DFT results

Crystal & Space group & Case & Theory & Remark & Result & lab value \\
\hline
MoW$_2$NbS$_8$ & Pmm2 & under biaxial strain of +2% in the (010) plane & LDA & - & V/N 17.7 Å³ per atom & - \\
zirconium monosilicide & Fm$\bar{3}$m & at the lattice parameters of ZrAs & PBE & - & mean nearest-neighbour (NN) spacing 2.732 Å; mean Si-site bond distance (CN = 6) 2.732 Å & - \\
PbFI & - & 2D sheet, biaxially strained in plane by -1.5% & PBE & - & electron affinity (EA) 4.15 eV & - \\
tungsten digermanide & I4/mmm & - & PBEsol & - & density ρ 12.20 g/cm^3; mean nearest-neighbour (NN) spacing 2.677 Å; length of lattice vector a 3.306 Å; length of lattice vector c 8.195 Å; mean W-site bond distance (CN = 10) 2.706 Å & density = 12.1 g/cm³ (MoSi2 type, X-ray density, Ge-rich limit of homogeneity range, X-ray powder diffraction), a = 3.32, c = 8.192 Å (β, MoSi2 type, synthesised at high pressure) \\
aluminum nitride & - & +1% uniaxial strain parallel to [11$\bar{2}$0] & PBE & - & lowest zone-center optical phonon frequency (negative if imaginary) 236.9 cm^-1 & - \\
WGeSi & Cmmm & - & PBEsol & - & DOS within ~0.2 eV of E$_F$ 0.195 states/eV per atom & - \\
κ-AlFe$_3$C & - & - & WC & - & magnetization M 0.61 μB/atom & - \\
GaInO$_3$ & R32 & - & PBE & - & static dielectric constant ε$_0$ 15.8 & - \\
GeSi5N8 & F-43m & - & LDA & doubtful: it includes the strain energy of another functional's geometry & formation energy from the elements -1.25 eV atom⁻¹ & - \\
VTaO$_5$ & I4mm & - & revTPSS & doubtful: it includes the strain energy of another functional's geometry & formation energy from the elements -2.27 eV atom⁻¹ & - \\
Zr$_2$S$_3$Se & - & 2D sheet & LDA & - & computed lowest direct bandgap 0.869 eV & - \\
Al$_2$NiTa & I4/mmm & - & PET-OMat-S (machine-learned potential) & - & shear modulus (VRH average) 27.41 GPa; VRH-averaged elastic modulus E 77.16 GPa; elastic stiffness constant C$_{11}$ 165.2 GPa; elastic stiffness constant C$_{12}$ 122.1 GPa; elastic stiffness constant C$_{13}$ 131.5 GPa; elastic stiffness constant C$_{33}$ 151.9 GPa & - \\
1T-MnLi$_2$O$_2$ & - & +1% uniaxial strain parallel to [0001] & rigid-ion Morse (force field) & - & lowest zone-center optical phonon frequency (negative if imaginary) 209.8 cm^-1 & - \\
Ni4MgGa & P-6m2 & at 10 GPa & PBEsol & - & length of lattice vector a 3.995 Å; length of lattice vector c 4.825 Å; density ρ 8.188 g/cm^3; mean nearest-neighbour (NN) spacing 2.331 Å; mean Ga-site bond distance (CN = 11) 2.483 Å & - \\
rock-salt vanadium carbide & - & - & PBE & - & DOS within ~0.2 eV of E$_F$ 0.579 states/eV per atom; Fermi velocity averaged over the Fermi surface 4.583 10⁵ m/s & - \\
cubic strontium hafnate & Pm$\bar{3}$m & - & LDA & - & incompressibility 190 GPa & - \\